Task: estimate the r2SCAN meta-GGA result for the In 3d level in CsCl-type NiIn (reference: indium, in space group 139).
Answer: binding energy relative to the Fermi level 443.88 eV, XPS binding energy shift -0.02 eV, initial-state core-level shift -0.10 eV and core-level shift due to final-state effects 0.08 eV

Task: estimate the r2SCAN meta-GGA result for the Ir 4f level in Y5Ir3 (space group No. 130) (reference: iridium, in space group 225).
Answer: binding energy relative to the Fermi level 59.73 eV, XPS binding energy shift -1.07 eV, initial-state core-level shift -1.40 eV and core-level shift due to final-state effects 0.33 eV

Task: estimate the r2SCAN meta-GGA result for the Rh 3d core level of B19 MoRh (space group Pmma) (reference: rhodium, in space group 225).
Answer: binding energy relative to the Fermi level 307.28 eV, XPS binding energy shift 0.08 eV, initial-state core-level shift -0.15 eV and core-level shift due to final-state effects 0.23 eV

Q: What does r2SCAN meta-GGA give for the N 1s level in TiMoN2 (space group No. 123) (reference: TiN, in space group 225)?
A: The binding energy relative to the Fermi level is 397.44 eV, the XPS binding energy shift is 0.27 eV, the initial-state core-level shift is 0.43 eV and the core-level shift due to final-state effects is -0.16 eV.

Task: estimate the r2SCAN meta-GGA result for the Se 3d level in orthorhombic PdSe2 (reference: 2H-NbSe2, in space group 194).
Answer: binding energy relative to the Fermi level 54.86 eV, XPS binding energy shift 1.76 eV, initial-state core-level shift 1.79 eV and core-level shift due to final-state effects -0.04 eV

Q: What does r2SCAN meta-GGA give for the Sr 3d level in Sr2Ti2Sb2OF2 (space group No. 139) (reference: strontium, in space group 225)?
A: The binding energy relative to the Fermi level is 134.10 eV, the XPS binding energy shift is -0.10 eV, the initial-state core-level shift is -1.14 eV and the core-level shift due to final-state effects is 1.04 eV.

Task: estimate the r2SCAN meta-GGA result for the Si 2p level in L21 Ru2FeSi (reference: silicon, in space group 227).
Answer: binding energy relative to the Fermi level 99.62 eV, XPS binding energy shift 0.83 eV, initial-state core-level shift 0.90 eV and core-level shift due to final-state effects -0.07 eV

Q: What does r2SCAN meta-GGA give for the Mg 2p core level of Sc2MgGa2 (space group P4/mbm) (reference: magnesium, in space group 194)?
A: The binding energy relative to the Fermi level is 48.90 eV, the XPS binding energy shift is -0.60 eV, the initial-state core-level shift is -0.85 eV and the core-level shift due to final-state effects is 0.25 eV.

Q: What does r2SCAN meta-GGA give for the Sc 2p core level of NiAs-type ScTe (space group P63/mmc) (reference: scandium, in space group 194)?
A: The binding energy relative to the Fermi level is 399.07 eV, the XPS binding energy shift is 0.77 eV, the initial-state core-level shift is 1.14 eV and the core-level shift due to final-state effects is -0.37 eV.

Q: What does r2SCAN meta-GGA give for the Al 2p level in Hf5Al3 (space group No. 193) (reference: aluminium, in space group 225)?
A: The binding energy relative to the Fermi level is 70.85 eV, the XPS binding energy shift is -1.85 eV, the initial-state core-level shift is -2.01 eV and the core-level shift due to final-state effects is 0.16 eV.

Q: What does r2SCAN meta-GGA give for the Hf 4f level in ordered Hf0.125Ti0.875N (space group No. 225) (reference: hafnium, in space group 194)?
A: The binding energy relative to the Fermi level is 14.66 eV, the XPS binding energy shift is 0.46 eV, the initial-state core-level shift is 0.03 eV and the core-level shift due to final-state effects is 0.44 eV.

Q: What does HSE06 hybrid DFT give for the Mo 3d5/2 level in MoAl5 (space group No. 182)?
A: The binding energy relative to the Fermi level is 226.14 eV.

Task: estimate the r2SCAN meta-GGA result for the Ti 2p core level of Ti3GaC2 (space group P63/mmc) (reference: titanium, in space group 194).
Answer: binding energy relative to the Fermi level 453.99 eV, XPS binding energy shift 0.19 eV, initial-state core-level shift -0.12 eV and core-level shift due to final-state effects 0.31 eV

Task: estimate the r2SCAN meta-GGA result for the C 1s level in MAX-phase Ti2GaC (reference: graphite, in space group 194).
Answer: binding energy relative to the Fermi level 281.63 eV, XPS binding energy shift -2.77 eV, initial-state core-level shift -1.61 eV and core-level shift due to final-state effects -1.16 eV

Q: What does r2SCAN meta-GGA give for the Ge 3d level in Cu2GeS3 (space group No. 44) (reference: germanium, in space group 227)?
A: The binding energy relative to the Fermi level is 30.59 eV, the XPS binding energy shift is 1.23 eV, the initial-state core-level shift is 1.50 eV and the core-level shift due to final-state effects is -0.27 eV.

Task: estimate the r2SCAN meta-GGA result for the Ta 4f core level of Ta8CN7 (space group Fm-3m) (reference: tantalum, in space group 229).
Answer: binding energy relative to the Fermi level 23.95 eV, XPS binding energy shift 2.35 eV, initial-state core-level shift 2.51 eV and core-level shift due to final-state effects -0.16 eV

Q: What does r2SCAN meta-GGA give for the Ti 2p core level of TiTaN2 (space group P4/mmm) (reference: titanium, in space group 194)?
A: The binding energy relative to the Fermi level is 454.63 eV, the XPS binding energy shift is 0.83 eV, the initial-state core-level shift is 1.09 eV and the core-level shift due to final-state effects is -0.25 eV.

Q: What does r2SCAN meta-GGA give for the Ag 3d level in AgNi2CoF8 (space group No. 65) (reference: silver, in space group 225)?
A: The binding energy relative to the Fermi level is 365.00 eV, the XPS binding energy shift is -3.30 eV, the initial-state core-level shift is -2.13 eV and the core-level shift due to final-state effects is -1.17 eV.

Task: estimate the r2SCAN meta-GGA result for the Ge 3d level in orthorhombic PtGe (reference: germanium, in space group 227).
Answer: binding energy relative to the Fermi level 29.62 eV, XPS binding energy shift 0.26 eV, initial-state core-level shift 0.63 eV and core-level shift due to final-state effects -0.37 eV

Task: estimate the r2SCAN meta-GGA result for the Te 3d level in β-MoTe2 (reference: NiTe2, in space group 164).
Answer: binding energy relative to the Fermi level 572.52 eV, XPS binding energy shift -0.10 eV, initial-state core-level shift -0.51 eV and core-level shift due to final-state effects 0.41 eV

Task: estimate the HSE06 hybrid DFT result for the Si 2p3/2 core level of MnP-type PdSi (space group Pnma).
Answer: binding energy relative to the Fermi level 100.00 eV

Q: What does r2SCAN meta-GGA give for the Mo 3d core level of Mo3Al8 (space group C2/m) (reference: molybdenum, in space group 229)?
A: The binding energy relative to the Fermi level is 227.34 eV, the XPS binding energy shift is -0.56 eV, the initial-state core-level shift is -0.74 eV and the core-level shift due to final-state effects is 0.18 eV.

Q: What does r2SCAN meta-GGA give for the Pd 3d level in Pd2In3 (space group No. 164) (reference: palladium, in space group 225)?
A: The binding energy relative to the Fermi level is 336.65 eV, the XPS binding energy shift is 1.57 eV, the initial-state core-level shift is 0.82 eV and the core-level shift due to final-state effects is 0.75 eV.

Q: What does HSE06 hybrid DFT give for the Y 3d5/2 level in Y3MgO (space group No. 221)?
A: The binding energy relative to the Fermi level is 154.98 eV.